Calculated properties

PBEsol ΔSCF on r²SCAN+rVV10 geometries gives a Si atom (bonded to H and 3 Cl, and to N of the surface) of intact adsorbed SiHCl3 on Si(100)-(2×1) with every dimer capped by one NH2 and one H, the NH2 groups aligned on one side of the row (coverage 0.85 × 10¹⁴ cm⁻²) (remark: not checked against measurements) a shift in silicon 2p3/2 binding energy from that of silicon bonded to H and 3 Cl in SiHCl3 vapour of -2.93 eV.